Formula, System, Method, Remark, Result
(0001)-oriented wurtzite Al0.67Sc0.33N between short-circuited titanium-terminated TiN(111) electrodes, "8 cation planes thick, ordered alloy with zigzag chains of the rarer cation, rock-salt TiN strained to fit the film, abrupt single-domain model, with Hf in place of all the outermost cations at its top interface, polarized toward the top interface", HSE06 band edges on the r2SCAN+rVV10 line-up, this method missed its lab check; the electrode is strained by up to 5.6%, electron injection barrier at the electrode from which the polarization points away 0.85 eV; n-type Schottky barrier with polarisation pointing towards the interface 1.24 eV; hole SBH at the interface on the tail side of the polarization vector 3.31 eV; hole Schottky barrier height with polarization pointing toward the interface 2.92 eV
HI(ads) → H(ads) + I(ads) over Mo(110) at 1.8 nm⁻² CH2CHCHCH2 precoverage, slab cell with a surface area of 1.12 nm², harmonic transition-state theory on r2SCAN+rVV10//rev-vdW-DF2, the same calculation in rev-vdW-DF2 missed its lab check on clean surfaces' barriers; the layer has a lower arrangement that the search missed; any barrier to entering the layer is left out; the saddle is mainly another motion than the bond's breaking, "log10(sr) at 300 °C, with sr the reactive sticking coefficient without blocking by the layer 0.0"
Cl ligand loss on Al/Ru-terminated RuAl(110) (Al(CH3CH(CH2)CH3)Cl2* → Al(CH3CH(CH2)CH3)Cl* + Cl*), -, rev-vdW-DF2, this method missed its lab check, Ea from the adsorbed reactant 0.21 eV; apparent activation energy relative to the gas-phase reactant -2.35 eV
amorphous Ga-Zn oxide (Ga:Zn = 1:5), "O atom (bonded to 1 Ga and 2 Zn; 3.02 Å from the defect) at interstitial H (charge +1; as a hydroxyl; nearest metals Zn at 2.4 Å, Ga at 2.5 Å, Zn at 2.6 Å, Ga at 2.6 Å and Zn at 2.8 Å)", LAK on r2SCAN geometries, such values missed their lab check; a learned potential made the glass, ¹⁷O quadrupole coupling constant (C_Q) 3.47 MHz
α-cristobalite SiO2(101) with 4.9 single silanols per nm², "reaction O-SiHCl2* + OH → O-SiHCl(OH)* + Cl (ligand's substitution by a radical; following O-H* + SiHCl3 → O-SiHCl2* + HCl; the grafted Si is bonded to one O of the surface), 1.63 nm² cell", ωB97M-V//r2SCAN+rVV10 with a CCSD(T) cluster correction, not checked against measurements, "reaction energy from separated reactants to separated products -1.25 eV; pre-desorption reaction energy, from separated reactants to adsorbed products -1.06 eV; energy required to desorb the gaseous product -0.20 eV"
H3O⁺-assisted hydrolysis of In(OH)2(H2O)–PH2 (a cluster mimicking InP) at the In–P bond in water, "no further explicit waters, etchant at 1 mol/L, hydrolysis", DLPNO-CCSD(T)/CBS//B3LYP-D4 plus ωB97M-V/SMD solvation, "this method missed its lab check; the change with temperature is unreliable; the metal has fewer neighbors than in many solids, so may react far more easily than its film; the metal may hold too few waters; with so few waters the barrier may be far off; ωB97M-V's barriers on metals are below measured ones", decadic logarithm of the Eyring–Polanyi rate per bond in s⁻¹ at 80 °C with etchant at 1 mol dm⁻³ -4.8; decadic logarithm of the Eyring–Polanyi rate per bond in s⁻¹ at 160 °C with etchant at 1 mol dm⁻³ -1.7
"H-covered Ge(110) surface, apart from the reacting sites", "reaction I* + H* → HI(g) (recombinative desorption) at two bonded surface atoms (Ge-I and Ge-H), in-plane supercell area 1.36 nm²", transition-state theory on RPBE//r2SCAN+rVV10, r2SCAN+rVV10 missed its lab check on barriers, lg(k/s⁻¹) at 300 °C -0.9; lg(k/s⁻¹) at 400 °C 1.2; lg(k/s⁻¹) at 500 °C 2.8
a regular Ge-Ge bond near the interface of nitrided GeO2 on Ge(001), "1.1 Å into the Ge from interface 2, at a site bonded to 3 Ge + 1 N", DFT (r2SCAN), one site in one model; one charge is only metastable; its rebonding leaves an atom further out short of a bond; the same calculation in HSE06 missed its lab check, thermodynamic transition level ε(+2/+1) relative to the Ge valence band maximum -0.11 eV; thermodynamic transition level ε(+1/0) relative to the Ge valence band maximum -1.34 eV